Simulation summary

Formula & Symmetry & System & Functional & Remark & Result \\
\hline
MnAu2Ga & Fm-3m & (110) surface, 8.9 Å film & WC & doubtful: it includes the strain energy of another functional's geometry & specific surface energy 1.16 J/m^2 \\
VW4Si10 & Fmmm, orthorhombic & - & PET-OMat-S (machine-learned potential) & - & G_VRH 152.9 GPa; Young's modulus E in the Hill approximation 367.7 GPa; Hill-averaged Poisson ratio 0.202; speed of sound (longitudinal, polycrystalline) 6.854 km s⁻¹; S-wave velocity of the polycrystalline material 4.188 km s⁻¹; θ_D^el 577.6 K \\
TlCoBiCl6 & P312 & - & DFT-PBEsol & - & cell volume per atom 29.3 Å³ per atom \\
RuRhAl12 & Amm2, orthorhombic & neutral V_Al defect (next to 9 Al, 1 Rh and 1 Ru), 28 atoms per supercell & DFT-PBEsol & - & mean outward NN displacement Δr around the defect -0.119 Å; maximum displacement of a host atom from its unrelaxed position 0.362 Å \\
PtTa2S6 & C2/m & - & DFT (r2SCAN) & doubtful: it includes the strain energy of another functional's geometry & E_f -1.01 eV/atom \\
MgLaScIn & F-43m, cubic & neutral O_i defect, vs. pure elements, 32 atoms/cell & hybrid DFT (HSE06) & doubtful: it includes the strain energy of another functional's geometry & formation energy E_f -4.46 eV \\
Pt3Cu7 (010) surface & C2/m, monoclinic & film thickness 3.7 Å & DFT-PBEsol & - & electronic density of states near the Fermi level (within about 0.2 eV) 0.465 states/eV per atom \\
Hf4GeC2Bi (11-20) surface & P-6m2, hexagonal & film thickness 5.0 Å & hybrid DFT (HSE06) & - & electronic density of states near the Fermi level (within about 0.2 eV) 0.440 states/eV per atom \\
Ir4InSe8 (001) surface & F-43m, cubic & film thickness 5.3 Å & DFT-PBEsol & - & specific surface energy 0.46 J/m^2 \\
ScFe6Ge4 (0001) surface & R-3m, rhombohedral & film thickness 13.1 Å & vdW-DF2 & not the ground state & net magnetic moment μ 1.06 μB per atom \\
NaTaOCl4 & C2/m & - & DFT (LDA) & doubtful: it includes the strain energy of another functional's geometry & E_f -1.99 eV/atom \\
YSc4AlN6 & Pm, monoclinic & neutral Al_Sc defect (site 2 of 4), 24 atoms per supercell & DFT (r2SCAN) & - & computed maximum gap around the Fermi energy 0.796 eV; computed electronic gap between occupied and empty levels 0.796 eV \\
Zr2MoGe6 & C222, orthorhombic & neutral Mo_Zr defect, vs. pure elements, 36 atoms/cell & DFT (r2SCAN) & - & formation energy E_f 1.65 eV \\
Mg2Sc2Ag3 & R-3m, rhombohedral & - & PET-OMat-S (machine-learned potential) & - & elastic constant C44 16.80 GPa; Hill-averaged Poisson ratio 0.345; speed of sound (longitudinal, polycrystalline) 4.019 km s⁻¹; S-wave velocity of the polycrystalline material 1.954 km s⁻¹; θ_D^el 236.6 K \\
CsRbY2Se4 & P-6m2, hexagonal & neutral V_Y defect, 32 atoms per supercell & DD-PBE0 & doubtful: the run may have ended in a false, metastable or unconverged electronic or spin state & computed maximum gap around the Fermi energy 2.038 eV; total magnetization of the cell 0.500 Bohr magnetons; maximum local spin moment 0.234 Bohr magnetons \\
SrCoGe2O6 & C2/c & (001) surface, 5.3 Å film & DFT-PBEsol & doubtful: the result may have an error that comes from the set-up or the analysis & maximum local spin moment 2.453 Bohr magnetons \\